{"compound": "MgSc3In2", "system": "(110) film, about 8 Å thick, with Tl for the outermost In", "method": "HSEsol", "density of states within about 0.2 eV of the Fermi level [states/eV per atom]": 0.849}
{"compound": "In2Pt", "system": "(101) thin film, t ≈ 11 Å, outermost In atoms replaced with Cd", "method": "DFT-r2SCAN", "density of states within about 0.2 eV of the Fermi level [states/eV per atom]": 0.482}
{"compound": "HfSi3Ta4", "space_group": "I4/mcm, #140", "system": "(100) facet, 10.0 Å thick film", "method": "HSE12s", "density of states within about 0.2 eV of the Fermi level [states/eV per atom]": 0.594}
{"compound": "FePdRh", "space_group": "P4/nmm, #129", "method": "DFT-r2SCAN", "density of states within about 0.2 eV of the Fermi level [states/eV per atom]": 0.923, "spin polarisation near the Fermi level [%]": -17.23, "largest spin moment on one atom [μB]": 3.207}
{"compound": "EuRbS2", "space_group": "R-3m, #166", "method": "TM", "density of states within about 0.2 eV of the Fermi level [states/eV per atom]": 0.895, "mean Fermi velocity [10⁵ m/s]": 1.329, "spin polarisation near the Fermi level [%]": 99.99, "largest spin moment on one atom [μB]": 6.112}
{"compound": "Ag6Au5Ga", "system": "(001) thin film, approximately 12 Å in thickness, {110}-oriented in the parent tetragonal frame, indium in place of the outermost silver", "method": "DFT-r2SCAN", "remark": "doubtful", "density of states within about 0.2 eV of the Fermi level [states/eV per atom]": 0.376}
{"compound": "Fe4GaTi3", "space_group": "P4/mmm, #123", "system": "(110) facet, 6.2 Å thick film", "method": "SOGGA", "remark": "doubtful", "density of states within about 0.2 eV of the Fermi level [states/eV per atom]": 1.066, "spin polarisation near the Fermi level [%]": -59.03, "largest spin moment on one atom [μB]": 1.520}
{"compound": "Mg2SiSnSr", "space_group": "I4mm, #107", "method": "DFT (LDA)", "density of states within about 0.2 eV of the Fermi level [states/eV per atom]": 0.356}